DFT results

With PET-OMat-S (machine-learned potential), we obtain for hafnium niobium indium carbide (Hf2NbInC) [P4/mmm, No. 123] a volume of 18 Å³ per atom.